DFT results

We ran SevenNet-l3i5 (machine-learned potential) on Bi2SrO6 (P-31m) and found that its enthalpy of formation is -1.37 eV atom⁻¹.